DFT results

pyrochlore Tl$_2$Ge$_2$O$_7$ / an estimate of the branch point (r2SCAN) / height of the branch point above the valence-band top 2.40 eV